DFT results

crystal  space group  case  functional  ionization potential (IP) [eV]
Hf1 S1 Se1  C2/c  two-dimensional structure, 2-layer-thick film  LDA  6.05